Relaxed structures from a DFT study of an O vacancy holding one H in amorphous In-Hf-Zn oxide (In:Hf:Zn = 3:1:2)

They can include metastable forms and reference structures, such as a clean host or a free molecule. Learned potentials proposed many of the starting structures, and made any amorphous part.

A periodic cell (HHf10In30O84Zn20, charge +1), relaxed in HSE06:
145
Lattice="12.2939 0 0 0 12.2939 0 0 0 12.2939" pbc="T T T"
In 11.759 1.574 0.087
O 10.014 3.011 0.106
Zn 2.31 8.303 0.174
In 6.98 11.169 0.193
O 5.092 4.378 0.326
O 4.038 9.315 0.267
In 5.195 2.171 0.357
O 2.078 4.539 0.608
O 8.22 5.177 0.599
O 11.462 6.649 0.706
O 3.166 1.347 0.789
In 3.602 11.444 0.765
O 7.27 9.206 0.933
Zn 11.707 10.767 1.026
O 5.529 12.223 1.189
In 5.496 7.983 1.445
In 8.314 3.188 1.468
O 11.131 0.309 1.749
Zn 2.176 2.76 1.661
O 0.173 2.622 1.829
O 3.923 6.455 1.82
Zn 9.213 0.091 1.885
O 1.39 7.845 1.878
O 5.585 2.664 2.397
In 1.99 5.775 2.351
In 5.051 4.691 2.539
Hf 11.537 7.617 2.516
O 9.52 7.707 2.534
O 2.806 10.779 2.527
O 6.637 6.418 2.585
O 11.668 9.639 2.628
O 8.043 1.505 2.662
Zn 8.563 6 2.713
O 9.562 4.279 2.834
Zn 8.316 9.223 2.868
O 8.27 11.102 2.918
Zn 6.029 0.825 2.962
O 2.937 3.99 3.044
Zn 11.475 4.099 2.957
In 2.801 8.703 3.198
O 0.078 5.792 3.35
O 4.859 8.667 3.338
Hf 12.073 1.215 3.38
O 2.024 1.309 3.622
O 0.4 11.792 4.21
Hf 2.509 11.781 4.243
O 10.331 0.94 4.344
O 2.433 6.897 4.253
O 12.098 2.971 4.431
O 4.951 12 4.381
In 8.774 2.325 4.469
O 5.111 5.176 4.587
In 6.349 7.035 4.585
O 11.832 7.941 4.646
O 7.16 9.051 4.635
Zn 5.468 10.089 4.583
O 7.54 3.92 4.666
O 1.722 9.733 4.684
Hf 11.826 10.005 4.668
Zn 8.903 11.718 4.664
In 2.672 2.958 4.791
O 8.415 6.758 5.161
O 9.908 10.163 5.244
Hf 0.776 6.529 5.414
Zn 3.737 6.213 5.509
O 7.856 0.741 5.697
O 4.402 2.221 5.754
In 5.904 3.63 5.852
O 2.337 4.865 5.899
In 8.655 8.684 6.112
O 4.043 9.598 6.066
In 8.721 5.056 6.212
In 5.689 0.41 6.325
O 9.553 3.146 6.322
O 2.432 11.723 6.259
O 1.444 2.298 6.436
In 11.544 2.596 6.384
O 5.233 7.106 6.408
O 12.203 5.287 6.712
O 0.056 10.148 6.727
Hf 2.161 9.683 6.75
O 1.616 7.671 6.857
O 6.901 4.819 7.228
O 6.381 10.977 7.194
O 10.842 0.983 7.481
In 8.696 1.382 7.631
O 6.44 2.008 7.599
Hf 1.671 4.077 7.635
O 9.922 8.189 7.646
In 5.244 8.912 7.57
In 2.41 0.903 7.665
Zn 11.715 11.667 7.797
O 7.336 8.686 7.892
Zn 11.566 8.923 8.126
O 9.39 5.557 8.219
In 5.132 5.794 8.18
O 4.355 0.444 8.263
O 12.162 3.353 8.33
O 3.027 2.853 8.521
In 11.386 5.497 8.656
O 2.054 9.694 8.795
Hf 4.917 2.342 8.926
Zn 7.85 4.355 8.916
O 8.724 11.962 8.914
O 0.978 0.232 8.974
O 4.116 7.568 8.951
Hf 7.217 10.632 9.02
O 1.638 5.335 9.144
In 8.6 7.459 9.133
O 8.717 2.7 9.249
In 2.034 7.475 9.244
O 12.159 7.457 9.313
Zn 11.941 1.76 9.407
O 11.545 10.484 9.422
O 5.287 9.841 9.489
O 7.058 6.097 9.677
H 5.383 4.381 9.849
Zn 4.592 11.664 9.939
O 6.059 3.711 10.071
O 8.414 9.526 10.282
Hf 1.138 10.875 10.359
O 10.705 0.909 10.644
In 9.948 11.137 10.61
O 6.469 11.788 10.575
O 4.439 1.673 10.719
O 11.533 5 10.663
Zn 4.767 8.433 10.69
In 8.773 1.725 11.025
O 0.935 2.46 11.029
O 2.968 11.636 11.017
In 1.197 4.628 11.091
O 9.546 7.113 11.052
Zn 2.525 1.383 11.211
O 2.392 6.745 11.253
In 11.54 7.96 11.296
O 0.967 9.143 11.369
In 6.646 5.37 11.588
O 5.479 7.075 11.85
O 0.417 11.835 12
In 10.136 5.222 12.109
Zn 8.743 8.628 12.08
O 10.5 9.652 12.133
O 7.222 2.388 12.195
Zn 3.76 5.775 12.23
O 8.801 12.116 12.204
